An O atom (bonded to 1 In, 1 Ga and 2 Zn; 3.37 Å from the defect) at an O vacancy (charge +2; the missing O was bonded to 1 In, 1 Ga and 1 Zn; nearest metals In at 2.1 Å, Zn at 2.2 Å, Ga at 2.4 Å, Zn at 2.9 Å and Zn at 3.0 Å) in amorphous InGaZnO4 (a-InGaZnO4) was studied in LAK on r2SCAN geometries (remark: such values missed their lab check; a learned potential made the glass), where its quadrupole coupling C_Q of ¹⁷O equals 1.83 MHz.